r2SCAN run on MgNi₂Pd₈ in P1̄ finished: abs(C_Q) for Ni = 6.61 MHz, highest nuclear quadrupole resonance frequency of nickel = 3.62 MHz
r2SCAN run on KVP₂S₇ in C2 finished: abs(C_Q) for V = 9.77 MHz, highest nuclear quadrupole resonance frequency of vanadium = 2.09 MHz, V_zz at the P nucleus = 3.29 ×10²¹ V/m², EFG asymmetry (P) = 0.34